{"compound": "intermetallic RbK4Ba", "space_group": "P-3m1", "method": "r2SCAN meta-GGA", "remark": "the magnetic order is undecided", "largest atomic moment [μB]": 0.02, "magnetisation [T]": 0.01, "size of the spin polarisation at Fermi level [%]": 4}
{"compound": "MnSnGeO6", "space_group": "P-31c", "method": "r2SCAN+U", "largest atomic moment [μB]": 2.56, "magnetisation [T]": 0.00, "lead of parallel spins over the best other order [meV per magnetic atom]": -3}